Calculated properties

Calculations on monoclinic ZnN6 (P21/c) with HSE06+D3(BJ) yield a calculated band gap of 4.8 eV.